Calculated properties

Crystal, Space group, System, Functional, Remark, Substitution energy [eV]
tetragonal ordered Cd0.5Hg0.5Te, "P-4m2, #115", "Se_Te defect, on 1 of 16 sublattice sites", PBEsol, -, -0.18
triclinic ordered Si0.5Ge0.5, "P1, #1", "C_Ge defect (site 4 of 4), on 1 of 16 sublattice sites", LDA, doubtful: it includes the strain energy of another functional's geometry, 1.45
trigonal ordered Mg0.5Zn0.5O, "P3m1, #156", "Ga_Zn defect, +3% (0001) epitaxial strain, dopant fraction 1/9", PBEsol, -, -0.08
cubic Zr4Co7Ge6, "Im-3m, #229", "Ta_Zr defect, on 1 of 8 sublattice sites", PET-OMat-S (machine-learned potential), -, 1.30
trigonal Ti3Ta3Al2C4, "P-3m1, #164", "Mo_Ta defect (6-fold site), on 1 of 12 sublattice sites", r2SCAN, -, 1.27
zinc-blende scandium nitride, -, "Al_Sc defect, on 1 of 16 sublattice sites", PBEsol, -, 1.04
C15 HfZn2, "Fd-3m, #227", "Sc_Hf defect, on 1 of 8 sublattice sites", MACE-MPA-0 (machine-learned potential), -, -0.27
trigonal ordered Sn0.25Si1.25Ge0.5C, "P3m1, #156", "B_C defect (site 4 of 4), on 1 of 12 sublattice sites", PBE, -, -0.60